Computed values

When a surface Ru atom (bonded to O and 9 Ru, and to Cl of the adsorbate; 1.1 Å below the adsorbate-free surface's top heavy atom; one of 4 alike) beside reacted Si(nPr)Cl3 (split into C3H7ClSi (on O and Ru) and 2 × Cl (on Ru)) on Ru(0001), with a quarter layer of O in hcp hollows (2×2) (coverage 0.99 per nm²) is calculated with r2SCAN+rVV10 (remark: other products may be lower), the Ru-O bond distance is 2.03 angstrom, the Ru-Ru bond length (min) is 2.58 angstrom, the Ru-Ru bond length (max) is 2.82 angstrom and the Ru(surface)-Cl(adsorbate) bond distance is 2.49 angstrom.